Computed values

We ran r2SCAN+D3(BJ) on MgO4Sn3 (C2/m) and found that its mh* (harmonic average over directions) is 0.758 m_e.

When an isolated sheet of O4PtSn (C2/m) (3-layer slab) is calculated with r2SCAN+rVV10, the mh* (harmonic average over directions) is 2.471 m_e.

When MgO6V2 (C2/m) is calculated with mBEEF, the mh* (harmonic average over directions) is 3.392 m_e.

We ran LDA on CsLiPbSe2 (C2/m) and found that its mh* (harmonic average over directions) is 1.541 m_e.

When SSeSr3Te (C2/m) is calculated with r²SCAN, the mh* (harmonic average over directions) is 0.456 m_e and the energy of mixing ΔE_mix (reference states: Sr3SeTe2 and Sr3SeS2, both in space group P-3m1) is 39.93 meV atom⁻¹.

When Ba5Pb3O8 (I4mm) is calculated with PBEsol+D3 (remark: doubtful), the mh* (harmonic average over directions) is 1.112 m_e.

We ran N12 on CaPZn (C2/m) and found that its mh* (harmonic average over directions) is 1.281 m_e, its isotropic shear modulus μ (Hill approximation) is 33.39 GPa, its isotropic Young's modulus in the Voigt–Reuss–Hill (VRH) scheme is 85.54 GPa, its Hill-averaged Poisson ratio is 0.281 and its polycrystalline longitudinal elastic wave velocity vl is 5.394 km s⁻¹.

When Al2Ga3P6Sc (C222) is calculated with TASK, the mh* (harmonic average over directions) is 0.578 m_e.

When an isolated sheet of Br6SnZr (C2/m) (2-layer slab) is calculated with HISS+SOC (remark: doubtful), the mh* (harmonic average over directions) is 0.291 m_e.

When PtS2Se4SnZr (Cm) is calculated with rev-vdW-DF2, the mh* (harmonic average over directions) is 0.876 m_e and the energy of mixing ΔE_mix (reference states: ZrSnPtS6 and ZrSnPtSe6, both in space group Cm) is 4.106 meV atom⁻¹.

We ran r2SCAN+D3(BJ) on Br2Cl4LuSc (C2) and found that its mh* (harmonic average over directions) is 1.085 m_e, its isotropic shear modulus μ (Hill approximation) is 8.85 GPa, its isotropic Young's modulus in the Voigt–Reuss–Hill (VRH) scheme is 22.51 GPa, its energy of mixing ΔE_mix (reference states: ScCl2Br and LuCl2Br, both in space group C2/m) is 1.554 meV atom⁻¹ and its Hill-averaged Poisson ratio is 0.272.

We ran MGGAC on BaSe2Zn (P42/m) and found that its mh* (harmonic average over directions) is 0.752 m_e.

We ran HSEsol on SnP2O6F2 (P-3) (remark: doubtful) and found that its mh* (harmonic average over directions) is 3.146 m_e.

We ran r2SCAN+D3(BJ) on a sheet of Mo4S5Se2Te (Pm) (3 layers) and found that its mh* (harmonic average over directions) is 1.362 m_e.

We ran r²SCAN on Ag4TaNb3O12 (Im-3m) and found that its mh* (harmonic average over directions) is 1.582 m_e.

When Al6AsSb5 (C2) is calculated with PBEsol, the mh* (harmonic average over directions) is 0.204 m_e, the isotropic shear modulus μ (Hill approximation) is 30.36 GPa, the isotropic Young's modulus in the Voigt–Reuss–Hill (VRH) scheme is 77.20 GPa, the Hill-averaged Poisson ratio is 0.271 and the empirical-model Hv is 4.584 GPa.

We ran PBEsol+U on MgSe2Zn (Pna21) and found that its mh* (harmonic average over directions) is 0.398 m_e.

We ran r²SCAN on AlB2BaGaO7 (R3) (remark: doubtful) and found that its mh* (harmonic average over directions) is 5.735 m_e.

When SnPb2Cd2S5 (Cm) is calculated with PBEsol (remark: doubtful: the gap is so narrow that the bands may be inverted), the mh* (harmonic average over directions) is 0.347 m_e.

We ran r2SCAN+rVV10 on an isolated sheet of S3SbSc (P21/m) (2-layer slab) and found that its mh* (harmonic average over directions) is 0.678 m_e.

When HfS4Se2Sn2 (C2/m) is calculated with r2SCAN+D3(BJ) (remark: doubtful), the mh* (harmonic average over directions) is 0.520 m_e.

When AlGaInO6Sc (R3) is calculated with HSE06, the mh* (harmonic average over directions) is 1.115 m_e and the energy of mixing ΔE_mix (reference states: In2GaAlO6 and Sc2GaAlO6, both in space group R-3) is 6.333 meV atom⁻¹.

We ran r²SCAN on ZnSiO3 (R3c) and found that its mh* (harmonic average over directions) is 1.985 m_e.

When Br3Ca3Sb (Pm-3m) is calculated with LDA, the mh* (harmonic average over directions) is 0.312 m_e.

We ran r²SCAN on AsBa4Bi2H4Mg4Sb (Pm) and found that its mh* (harmonic average over directions) is 0.438 m_e, its isotropic shear modulus μ (Hill approximation) is 22.97 GPa, its isotropic Young's modulus in the Voigt–Reuss–Hill (VRH) scheme is 56.00 GPa, its energy of mixing ΔE_mix (reference states: Ba2Mg2BiSbH2 and Ba2Mg2BiAsH2, both in space group P21/m) is 2.439 meV atom⁻¹, its Hill-averaged Poisson ratio is 0.219 and its polycrystalline longitudinal elastic wave velocity vl is 3.528 km s⁻¹.

We ran PBEsol on In3Ga2P4Sb (Cm) and found that its mh* (harmonic average over directions) is 0.092 m_e, its isotropic shear modulus μ (Hill approximation) is 35.16 GPa, its isotropic Young's modulus in the Voigt–Reuss–Hill (VRH) scheme is 89.55 GPa, its Hill-averaged Poisson ratio is 0.274 and its empirical-model Hv is 5.309 GPa.

We ran optB88-vdW on AuBi2Cs3Rb2 (R-3m) (remark: doubtful) and found that its mh* (harmonic average over directions) is 0.893 m_e.

We ran EV93 on Pb4SnSSe4 (I4/m) and found that its mh* (harmonic average over directions) is 0.137 m_e.

When CdMg2Se4Zn (I-42m) is calculated with PBEsol, the mh* (harmonic average over directions) is 0.334 m_e, the isotropic shear modulus μ (Hill approximation) is 17.50 GPa, the isotropic Young's modulus in the Voigt–Reuss–Hill (VRH) scheme is 47.24 GPa, the elastic stiffness constant C11 is 66.75 GPa and the elastic stiffness constant C12 is 46.16 GPa.

We ran TASK on MgAgInSe3 (Cm) (remark: doubtful) and found that its mh* (harmonic average over directions) is 0.930 m_e.

When Pb4Sn2Mg2Te7S (P1) is calculated with PBEsol, the mh* (harmonic average over directions) is 0.124 m_e and the energy of mixing ΔE_mix (reference states: Pb2SnMgTe4 and Pb2SnMgS4, both in space group C2/m) is 12.09 meV atom⁻¹.

We ran r²SCAN on As3Fr2 (Fmmm) and found that its mh* (harmonic average over directions) is 0.631 m_e.